Computed values

BaCoNiAs$_2$ (#119) | SevenNet-0 (machine-learned potential) | bulk modulus B$_0$ 69 GPa